DFT results

With r2SCAN with half a core hole, we obtain for an O atom (of a hydroxyl; neighbours Ga at 1.94 Å (which has 4 O), Zn at 2.11 Å (4 O), In at 2.24 Å (6 O); H at 0.974 Å; 0.97 Å from the defect) at interstitial H (charge +1; as a hydroxyl; nearest metals Ga at 2.3 Å, Zn at 2.6 Å, In at 2.6 Å, Zn at 3.1 Å and Zn at 3.4 Å) in low-density a-InGaZnO4 (ρ = 5.24 g/cm³) (convolved with a 1 eV broadening function, energies calibrated on the observed peak of ZnO) (remark: not checked against measurements; a learned potential made the glass) a peak cross-section of the O K-edge absorption (1st of 2 peaks) of 1.50 Mb and a peak cross-section of the O K-edge absorption (2nd of 2 peaks) of 0.96 Mb.
Calculations on Si3Ge:Te (P-4m2, [Te] = 3.8×10²⁰ cm⁻³, 3.12% of Ge sites) (ordered alloy, neutral dopants in a periodic supercell, undoped r2SCAN lattice parameters, without SOC) with r²SCAN (remark: not checked against measurements; the sampled k-points may miss some valleys) yield a Fermi level above the conduction band edge (undoped host with as many electrons in jellium) of 0.398 eV.
With LAK on r2SCAN geometries, we obtain for an O atom (bonded to 2 In and 1 Ga; 2.39 Å from the defect) at an O vacancy (charge +2; the missing O was bonded to 2 Ga and 1 Zn; nearest metals Ga at 1.8 Å, Zn at 1.9 Å, Ga at 2.7 Å, Ga at 2.7 Å and Ga at 3.4 Å) in amorphous In-Ga-Zn oxide (In:Ga:Zn = 2:1:1) (remark: such values missed their lab check; a learned potential made the glass) a quadrupole coupling C_Q of ¹⁷O of 4.64 MHz.
With DD-PBE0 on HSE06 geometries, we obtain for an yttrium–hafnium defect pair (YZr–HfZr) in baddeleyite (ZrO2) (charge +1, spin 1, about C1 symmetry, nucleus: O with 2 Zr at 2.01 to 2.14 Å and 1 Y at 2.17 Å, 2.83 Å from the atom with the most spin) an isotropic ¹⁷O hyperfine coupling a of -3.50 MHz, an axial ¹⁷O hyperfine coupling b (A∥ = a + 2b) of -3.20 MHz, a quadrupole coupling eQVzz/h of ¹⁷O of -0.80 MHz and a net spin on the atom (in its Voronoi cell) of 0.041 electrons.